Simulation summary

crystal & symmetry & system & theory & remark & result \\
\hline
Ag3Cu2 & R-3m, #166 & Pb_Ag defect (next to 12 Ag), 1/21 substitution & DFT (PBEsol) & - & DOS within ~0.4 eV of EF 0.294 states/eV per atom \\
ordered KTe0.5Se1.5 & P21/c, #14 & (001) slab, t_film = 12.5 Å & DFT (r2SCAN) & - & theoretical band-gap energy 2.15 eV \\
Rh6NiAl5 & Cmmm, #65 & (010) slab, t_film = 12.6 Å & HISS & doubtful: it includes the strain energy of another functional's geometry & specific surface energy 2.27 J/m² \\
CaMg2Ti2O7 & Imm2, #44 & Ti_i[0] defect, 24 atoms/cell & hybrid DFT (HSE06) & doubtful: the moment doesn't fit the electron count, so bands are partly filled on this k-mesh & theoretical max. energy gap near EF 2.653 eV; theoretical energy of the lowest unoccupied state relative to the highest occupied state 0.000 eV; total magnetization of the cell 3 Bohr magnetons; largest on-site spin moment 0.784 Bohr magnetons \\
Ti3IrCo2 & P4/mmm, #123 & (101) slab, t_film = 8.4 Å & DFT (r2SCAN) & - & DOS within ~0.2 eV of EF 0.613 states/eV per atom; spin polarization near EF 43.37 %; largest on-site spin moment 1.415 Bohr magnetons \\
MnIrCoPb & Imm2, #44 & - & MACE-MPA-0 (machine-learned potential) & - & K0 177 GPa \\
Sr2Pd & I4/mcm, #140 & (100) slab, t_film = 14.9 Å & DFT (r2SCAN) & - & specific surface energy 0.36 J/m² \\
CrB-type ScSi & - & Bi_Sc defect, x_Bi = 7.14% & rMS-RPBEl & - & DOS within ~0.4 eV of EF 0.490 states/eV per atom \\
Bi5SbSe2Te7 & Cm & sheet, 1 layer & PET-OMat-S+D3(BJ) (machine-learned potential) & - & cleavage energy 0.39 J/m² \\
LaYIrGa & Amm2 & (010) surface, 6.2 Å film & BEEF-vdW & - & DOS within ~0.2 eV of EF 0.935 states/eV per atom \\
K2NaCdF6 & I4/m, #87 & (100) slab, t_film = 12.0 Å & PET-MAD-S 1.6 (machine-learned potential) & - & specific surface energy 0.47 J/m² \\
AlZrTaO6 & P42nm, #102 & - & DFT (r2SCAN) & - & length of lattice vector a 4.669 Å; length of lattice vector c 9.172 Å \\